Simulation summary

Task: estimate the DFT (r2SCAN) result for Ca₃IrO₆ (P2₁/c, #14).
Answer: Ca RMS displacement per axis at 0 K 0.049 Å, Ir RMS displacement per axis at 0 K 0.026 Å and O RMS displacement per axis at 0 K 0.059 Å

Q: What does r2SCAN+SOC give for electron carriers in Hg₄TeS₃ (Pmn2₁, #31) (remark: The undoped crystal's own electrons and holes change the coefficient by 10 μV/K or more up to 10¹⁸ per cm³ at 300 K, up to 10¹⁹ at 600 K and up to 10¹⁹ at 900 K, and the second set's often at heavier doping and lower temperature too. Those values hang on the gap, and on giving electrons and holes the same relaxation time. r2SCAN usually makes a gap too narrow)?
A: The Seebeck coefficient S at T = 900 K and doping concentration 1e+18 cm⁻³ is -69 uV/K and the Seebeck coefficient S at T = 900 K and doping concentration 1e+19 cm⁻³ is -81 uV/K.

Q: What does hybrid DFT (HSE06) give for Rb2LiAsO4 (Cmc21)?
A: The high-frequency dielectric constant is 2.50, the optical refractive index is 1.58, the birefringence δ is 0.007, the reflectivity below the band gap is 0.051 and the electronic contribution to the polarizability is 10.6 Å³ per formula unit.

Q: What does r2SCAN and HSE06 give for MnPd₃O₈ (R3̄m, #166)?
A: The εs is 11.9.

Task: estimate the r2SCAN+U result for CoSnF₆ (R3̄, #148) (temperature: 300 K).
Answer: frequency at 50% cumulative lattice thermal conductivity 59 cm^-1 and frequency at 90% cumulative lattice thermal conductivity 143 cm^-1

Task: estimate the r2SCAN+U result for Ba₂LaMoO₆ (P2₁/c, #14).
Answer: phonon cut-off frequency ν_max 760 cm^-1, phonon band centre 259 cm^-1, first-moment Debye temperature 497 K, largest phonon DOS gap 92 cm^-1, energy of zero-point lattice vibrations 48.2 meV atom⁻¹ and specific heat capacity at constant volume cV (T = 298 K) 0.351 J/g·K

Q: What does DFT (r2SCAN) give for BaLaGaO₄ (P2₁2₁2₁, #19)?
A: The u_rms(Ba) along a at 298 K is 0.096 Å, the rms vibrational amplitude of Ba in the b direction at 298 K is 0.090 Å, the rms displacement of Ba along c at 298 K is 0.089 Å, the u_rms(La) along a at 298 K is 0.071 Å, the rms vibrational amplitude of La in the b direction at 298 K is 0.073 Å and the rms displacement of La along c at 298 K is 0.071 Å.

Task: estimate the r2SCAN+rVV10 result for NaGaBr₄ (Pnma, #62) (remark: without LO-TO splitting).
Answer: ω_max(Γ) 302 cm^-1